ordered CdTe0.5Se0.5 (P-4m2, #115) was studied in derived from r2SCAN+rVV10 and from the RPA on formation and cohesion (on r2SCAN's orbitals), where its heat released on formation per unit volume in the random phase approximation equals 3.13 kJ/cm³.